DFT results

Within r²SCAN, TbPtIn in P-62m (remark: 4f moments left out) is found to have a total magnetic moment per atom of 0.00 μB per atom.